DFT results

Crystal; Case; Method; Remark; Energy of the transition state relative to the gas-phase reactant [eV]
dissociation of adsorbed HCOOH into adsorbed HCOO and H on O-precovered Ru(10-15) (8.9 O atoms per nm²); simulation cell of 1.35 nm² in the surface plane; optB88-vdW//rev-vdW-DF2; "the same calculation in rev-vdW-DF2 missed its lab check on clean surfaces' barriers; the layer rearranges into a higher form than its reference, and a lower one may exist; the search may have missed a lower arrangement of the layer; any barrier to entering the layer is left out"; -0.11